Simulation summary

r2SCAN-D4/SMD//B3LYP-D4 predicts that the aqueous cleavage of the Si-Ge bond of Si(OSiH3)2(GeH3)-GeH3 (a cluster model of SiGe under its native oxide) by HF2⁻ (3 further explicit waters, etchant at 1 mol/L, associative path) (remark: this method missed its lab check) has a Gibbs energy of the reactant complex relative to the separated reactants (25 °C) of 30.0 kJ/mol, a Gibbs energy of the first transition state relative to the separated reactants (Si-F forms, 25 °C) of 42.9 kJ/mol, a Gibbs energy of the first intermediate relative to the separated reactants (adduct, 25 °C) of 31.4 kJ/mol, a Gibbs energy of the second transition state relative to the separated reactants (Si-Ge breaks, 25 °C) of 42.2 kJ/mol, a Gibbs energy of the second intermediate relative to the separated reactants (with the bond broken and a new group on the center, 25 °C) of 20.5 kJ/mol and a Gibbs energy of the third transition state relative to the separated reactants (H transfer, 25 °C) of 38.3 kJ/mol.
r2SCAN predicts that an In atom (with a share of the trapped electrons; neighbours O at 2.13, 2.20, 2.25 and 2.26 Å; nearest metal Zn at 2.61 Å; 2.6 Å from the defect) at interstitial H (charge -1; as a hydroxyl; nearest metals Zn at 2.3 Å, Ga at 2.3 Å, In at 2.6 Å, In at 2.8 Å and In at 2.8 Å) in a-InGaZnO4 at a low density of 4.75 g/cm³ (remark: not checked against measurements; a learned potential made the glass; it may ionize in a larger cell; metals trap two of the electrons, and in HSE06 such forms are almost never as stable as charge +1; includes a lasting rearrangement of the glass; without the cell's charged background, about 0.2 eV higher per unit of positive charge; with the core hole its sign may differ) has an initial-state In 1s binding-energy shift (relative to its element's mean in the defect-free film) of -0.21 eV and an initial-state In 1s binding-energy shift (relative to the same atom without the defect) of -0.44 eV.
r2SCAN with HSE06 band edges gives As on O's site in MgO (Fm-3m) (remark: the host's gap may be too narrow; this method missed its lab check) a transition level above valence band (+1/0) of 2.58 eV, a transition level below conduction band (+1/0) of 3.96 eV, a transition level above valence band (0/-1) of 3.52 eV and a transition level below conduction band (0/-1) of 3.02 eV.
HSE06 predicts that N on O's site in amorphous Ga-Zn oxide (Ga:Zn = 1:1) (at an O site originally bonded to Ga at 1.89 Å, Zn at 1.94 Å, Zn at 1.97 Å, Zn at 2.05 Å) (remark: a learned potential made the glass; not checked against measurements, and a related check on crystals missed; the RPA puts such levels lower in energy; one site in one model) has a transition level below conduction band (+1/-1) of 1.52 eV.